Simulation summary

Task: estimate the revTPSS result for TaMoSi2C4 [P3m1, #156] (20% unlike-species pairs, P3m1 ordering).
Answer: DOS within ~0.4 eV of EF 0.385 states/eV per atom

Task: estimate the DFT (r2SCAN) result for Nb2AlN [P63/mmc] (-1.2% biaxial strain in the (10-10) plane).
Answer: unit-cell edge length c 14.27 Å, ρ 6.847 g/cc, mean nearest-neighbor separation 2.341 Å, shortest bond length from N to its first coordination sphere 2.186 Å, first-shell N bond distance (max.) 2.194 Å and (10-10) out-of-plane strain 1.042 %

Q: What does PBEsol+D3(BJ) give for CaPO3 [R-3, #148]?
A: The electron effective mass m* is 0.45 m_0.

Task: estimate the DFT (r2SCAN) result for RuNb3C2N2 [P3m1, #156].
Answer: ρ 8.193 g/cc, mean nearest-neighbor separation 2.165 Å, lattice constant a 2.979 Å, unit-cell edge length c 11.39 Å and mean bond length between the Ru site and its 6 nearest neighbours 2.217 Å

Task: estimate the GAM result for Zr6NiGa2 [P-62m, #189].
Answer: DOS within ~0.2 eV of EF 1.142 states/eV per atom

Task: estimate the GW (G0W0@r2SCAN) result for Be2HgZn2Te5 [I-4m2, #119].
Answer: calculated direct band gap 2.211 eV

Q: What does PET-OMAD-S (machine-learned potential) give for La2Ni2O7 [Fd-3m]?
A: The lowest zone-center optical phonon frequency (negative if imaginary) is -109.9 cm^-1.

Task: estimate the DFT (PBEsol) result for Cd2Be3Te5 [I-4m2, #119].
Answer: electron effective mass m* 0.22 m_0

Task: estimate the DFT-LDA result for Zr2Sn3Se10 [C2/m] (-0.8% uniaxial strain along [010]).
Answer: DOS within ~0.4 eV of EF 0.172 states/eV per atom, strain energy 0.519 meV per atom and uniaxial stress (+ tensile, − compressive) -0.851 GPa

Q: What does PET-OMAD-S (machine-learned potential) give for CuAgGa2Se4 [P1, #1]?
A: The Voigt–Reuss–Hill shear modulus is 18.91 GPa, the VRH-averaged elastic modulus E is 51.27 GPa, the max. Γ phonon freq. (computed cell) is 279.9 cm^-1, the E − E(I-4 ordering) is 45.98 meV per atom, the VRH Poisson's ratio is 0.356 and the polycrystalline longitudinal sound velocity is 3.872 km s⁻¹.

Q: What does DFT (PBEsol) give for Ni9ZnSb2 [P4/mmm, #123]?
A: The DOS within ~0.4 eV of EF is 0.825 states/eV per atom, the spin polarisation of the electronic states near the Fermi level is -6.88 %, the Voigt–Reuss–Hill shear modulus is 85.87 GPa, the VRH-averaged elastic modulus E is 224.8 GPa, the second-order elastic constant C11 is 289.4 GPa and the second-order elastic constant C12 is 142.5 GPa.

Task: estimate the DFT (r2SCAN) result for PtCu6Al7 [P2/m, #10].
Answer: heat of formation -0.31 eV/atom

Q: What does evGW0@r2SCAN give for wurtzite ZnSe [P63mc] (-1.5% uniaxial strain along [1-100])?
A: The calculated band gap Eg is 2.70 eV.
Measurements on unstrained ZnSe (wurtzite, P63mc) find a band gap of 2.79 eV (0 K).

Task: estimate the HSE06+D3(BJ) result for alpha-tetrathiafulvalene (C6H4S4) [P21/c] (at 1.5 GPa) (remark: doubtful).
Answer: electron effective mass m* 1.16 m_0

Task: estimate the DFT (r2SCAN) result for TiGeO4 [C2/m, #12] (75% unlike-species pairs, C2/m ordering).
Answer: onset energy of strong light absorption (abs. coeff. 10/μm) 3.659 eV, reflectivity R(λ = 589 nm) 15.56 %, n(589 nm) 2.303, k at 589 nm 0.000, n(193 nm) 2.368 and k at 193 nm 0.785

Q: What does hybrid DFT (HSE06) give for AuInGeSe2S2 [C2, #5] (+0.8% uniaxial deformation along [100])?
A: The mean atomic volume is 24.9 A^3/atom.

Q: What does MACE-MPA-0 (machine-learned potential) give for PdNi7Si8 [Cm]?
A: The mean atomic volume is 12.4 A^3/atom.

Q: What does SCAN+rVV10 give for Cu2ZnZrSe4 [I-42m, #121]?
A: The electron effective mass m* is 0.62 m_0.

Task: estimate the MACE-MPA-0 (machine-learned potential) result for Na2ZnSnSe4 [I-42m, #121] (33% unlike-species pairs, I-42m ordering).
Answer: heat of formation -0.70 eV/atom

Q: What does GAM give for TaMoFe4 [P-3m1, #164]?
A: The magnetic moment per atom is 1.64 μB per atom.

Q: What does DFT (r2SCAN) give for W3Mo4 [Fmm2] (-0.8% uniaxial strain along [001])?
A: The first-shell W bond distance (max.) is 2.748 Å and the mean ε_trans is 0.247 %.

Q: What does DFT (r2SCAN) give for Ta3SnC [Cmcm, #63]?
A: The mean atomic volume is 16.1 A^3/atom.

Q: What does DFT (PBEsol) give for MnFe [Cmmm, #65] (+2.4% (010) biaxial strain, out-of-plane dimension fixed) (remark: doubtful)?
A: The magnetic moment per atom is 0.00 μB per atom.

Q: What does DFT (r2SCAN) give for Ga2Al2N3P [Cm]?
A: The heat of formation is -0.79 eV/atom.